Computed values

When (Mg, Ta)-codoped w-AlN with Mg on 4.17% and Ta on 2.08% of cation sites (fully relaxed, single Al45Mg2TaN48 SQS) is calculated with DFT (PBEsol) (remark: the same calculation in r2SCAN+rVV10 missed its lab check), the electromechanical coupling kt² is 8.9 %.

When (Mg, Ti)-codoped w-AlN with Mg on 8.33% and Ti on 8.33% of cation sites ((0001) growth plane, +3% biaxial strain, disorder represented by a single quasi-random Al40Mg4Ti4N48 supercell) is calculated with DFT (PBEsol) (remark: the same calculation in r2SCAN+rVV10 missed its lab check), the electromechanical coupling kt² is 26.9 %.

We ran r²SCAN+rVV10 on (Mg, Hf)-codoped w-AlN with Mg on 16.7% and Hf on 16.7% of cation sites ((0001) growth plane, +3% biaxial strain, disorder represented by a single quasi-random Al32Mg8Hf8N48 supercell) (remark: this method missed its lab check) and found that its electromechanical coupling kt² is 38.7 %.

When (Zn, Zr)-codoped w-GaN with Zn on 25% and Zr on 25% of cation sites (fully relaxed, single Ga24Zn12Zr12N48 SQS) is calculated with hybrid DFT (HSE06) (remark: not checked against measurements), the electromechanical coupling kt² is 15.7 %.

When Si/C co-substituted wurtzite Al0.75Sc0.25N (2.08% of cation sites Si, 2.08% of anion sites C) (fully relaxed, single Al35Sc12SiCN47 SQS) is calculated with r²SCAN+rVV10 (remark: this method missed its lab check), the electromechanical coupling kt² is 16.8 %.

We ran DFT-LDA on wurtzite AlN with Mg on 33.3% of the cation sites and V on 16.7% of the cation sites (stress-free, one quasi-random Al24Mg16V8N48 cell) (remark: the same calculation in r2SCAN+rVV10 missed its lab check; the gap is narrow, which makes responses unsure; functionals disagree widely) and found that its electromechanical coupling kt² is 25.6 %.

We ran hybrid DFT (HSE06) on (Ca, Si)-codoped w-AlN with Ca on 4.17% and Si on 4.17% of cation sites (fully relaxed, single Al44Ca2Si2N48 SQS) (remark: the same calculation in r2SCAN+rVV10 missed its lab check) and found that its electromechanical coupling kt² is 7.0 %.

We ran DFT (r2SCAN) on wurtzite AlN with Sb on 16.7% of the cation sites (stress-free, one quasi-random Al40Sb8N48 cell) (remark: the same calculation in r2SCAN+rVV10 missed its lab check) and found that its electromechanical coupling kt² is 1.3 %.

When Lu-doped wurtzite GaN with Lu on 8.33% of cation sites ((0001) growth plane, 0% biaxial strain, disorder represented by a single quasi-random Ga44Lu4N48 supercell) is calculated with DFT (r2SCAN) (remark: not checked against measurements), the electromechanical coupling kt² is 2.7 %.

We ran r²SCAN+rVV10 on B-doped wurtzite Al0.67Sc0.33N with B on 8.33% of cation sites ((0001) growth plane, +2% biaxial strain, disorder represented by a single quasi-random Al28Sc16B4N48 supercell) (remark: this method missed its lab check) and found that its electromechanical coupling kt² is 25.8 %.

We ran DFT (PBEsol) on (Zn, Ti)-codoped w-AlN with Zn on 16.7% and Ti on 16.7% of cation sites ((0001) growth plane, -1% biaxial strain, disorder represented by a single quasi-random Al32Zn8Ti8N48 supercell) (remark: the same calculation in r2SCAN+rVV10 missed its lab check) and found that its electromechanical coupling kt² is 5.6 %.

We ran DFT (r2SCAN) on wurtzite AlN with Gd on 41.7% of the cation sites (stress-free, one quasi-random Al28Gd20N48 cell) (remark: the same calculation in r2SCAN+rVV10 missed its lab check) and found that its electromechanical coupling kt² is 11.3 %.

When oxygen-doped wurtzite Al0.83Sc0.17N (12.5% of the anion sites) with 4.17% compensating cation vacancies (fully relaxed, single Al38Sc8N42O6 SQS) is calculated with DFT (PBEsol) (remark: the same calculation in r2SCAN+rVV10 missed its lab check), the electromechanical coupling kt² is 17.3 %.

We ran DFT (r2SCAN) on (Mg, Ta)-codoped w-GaN with Mg on 4.17% and Ta on 2.08% of cation sites (fully relaxed, single Ga45Mg2TaN48 SQS) (remark: not checked against measurements) and found that its electromechanical coupling kt² is 1.7 %.

We ran DFT-LDA on wurtzite AlN with Zn on 16.7% of the cation sites and Zr on 16.7% of the cation sites ((0001) film at +3% biaxial strain, one quasi-random Al32Zn8Zr8N48 cell) (remark: the same calculation in r2SCAN+rVV10 missed its lab check) and found that its electromechanical coupling kt² is 26.3 %.

We ran DFT (r2SCAN) on zirconium-doped wurtzite Zn0.67Mg0.33O (4.17% of the cation sites) with 4.17% compensating cation vacancies (fully relaxed, single Zn28Mg16Zr2O48 SQS) (remark: not checked against measurements) and found that its electromechanical coupling kt² is 16.7 %.

We ran DFT (PBEsol) on Zn-doped wurtzite BeO with Zn on 8.33% of cation sites (fully relaxed, single Be44Zn4O48 SQS) (remark: not checked against measurements) and found that its electromechanical coupling kt² is 0.7 %.

When wurtzite Al0.67Sc0.33N with Ga on 16.7% of the cation sites (stress-free, one quasi-random Al24Sc16Ga8N48 cell) is calculated with DFT (PBEsol) (remark: the same calculation in r2SCAN+rVV10 missed its lab check), the electromechanical coupling kt² is 19.5 %.

We ran r²SCAN+rVV10 on wurtzite GaN with Li on 4.17% of the cation sites and Si on 8.33% of the cation sites (stress-free, one quasi-random Ga42Si4Li2N48 cell) (remark: not checked against measurements) and found that its electromechanical coupling kt² is 1.7 %.

We ran DFT (PBEsol) on La-doped wurtzite GaN with La on 8.33% of cation sites ((0001) growth plane, -2% biaxial strain, disorder represented by a single quasi-random Ga44La4N48 supercell) (remark: not checked against measurements) and found that its electromechanical coupling kt² is 1.1 %.

We ran DFT-LDA on wurtzite GaN with Lu on 33.3% of the cation sites ((0001) film at -2% biaxial strain, one quasi-random Ga32Lu16N48 cell) (remark: not checked against measurements) and found that its electromechanical coupling kt² is 4.5 %.

We ran r²SCAN+rVV10 on wurtzite Al0.83Sc0.17N with O on 6.25% of the anion sites and compensating vacancies on 2.08% of the cation sites (stress-free, one quasi-random Al39Sc8N45O3 cell) (remark: this method missed its lab check) and found that its electromechanical coupling kt² is 14.6 %.

When Sc-doped wurtzite AlN (50% of cations replaced), dopants in full columns along [0001] (Al24Sc24N48 periodic cell, no epitaxial constraint, relaxed lattice) is calculated with DFT (PBEsol) (remark: the same calculation in r2SCAN+rVV10 missed its lab check; functionals disagree widely), the electromechanical coupling kt² is 52.5 %.

When (Ca, Ge)-codoped w-AlN with Ca on 16.7% and Ge on 16.7% of cation sites (fully relaxed, single Al32Ca8Ge8N48 SQS) is calculated with DFT-LDA (remark: the same calculation in r2SCAN+rVV10 missed its lab check), the electromechanical coupling kt² is 6.0 %.

When wurtzite AlN doped with Y (8.33% of all cation sites), with the dopants restricted to alternating c-planes (Al44Y4N48 periodic cell, no epitaxial constraint, relaxed lattice) is calculated with r²SCAN+rVV10 (remark: this method missed its lab check), the electromechanical coupling kt² is 7.8 %.

When (Li, B)-codoped w-ZnO with Li on 8.33% and B on 8.33% of cation sites (fully relaxed, single Zn40Li4B4O48 SQS) is calculated with DFT-LDA (remark: not checked against measurements), the electromechanical coupling kt² is 10.5 %.

We ran r²SCAN+rVV10 on (Sr, Ti)-codoped w-GaN with Sr on 4.17% and Ti on 4.17% of cation sites (fully relaxed, single Ga44Sr2Ti2N48 SQS) (remark: not checked against measurements) and found that its electromechanical coupling kt² is 1.9 %.

We ran r²SCAN+rVV10 on La-doped wurtzite AlN with La on 16.7% of cation sites ((0001) growth plane, +1% biaxial strain, disorder represented by a single quasi-random Al40La8N48 supercell) (remark: this method missed its lab check) and found that its electromechanical coupling kt² is 4.9 %.

When Y-doped wurtzite GaN with Y on 41.7% of cation sites (fully relaxed, single Ga28Y20N48 SQS) is calculated with DFT-LDA (remark: not checked against measurements), the electromechanical coupling kt² is 15.3 %.

When Y-doped wurtzite AlN with Y on 33.3% of cation sites ((0001) growth plane, +1% biaxial strain, disorder represented by a single quasi-random Al32Y16N48 supercell) is calculated with r²SCAN+rVV10 (remark: this method missed its lab check), the electromechanical coupling kt² is 15.5 %.

We ran hybrid DFT (HSE06) on Mg/O co-substituted wurtzite GaN (8.33% of cation sites Mg, 8.33% of anion sites O) (fully relaxed, single Ga44Mg4N44O4 SQS) (remark: not checked against measurements) and found that its electromechanical coupling kt² is 2.1 %.

We ran r²SCAN+rVV10 on wurtzite AlN with Mg on 16.7% of the cation sites and Ta on 8.33% of the cation sites ((0001) film at +3% biaxial strain, one quasi-random Al36Mg8Ta4N48 cell) (remark: this method missed its lab check) and found that its electromechanical coupling kt² is 27.2 %.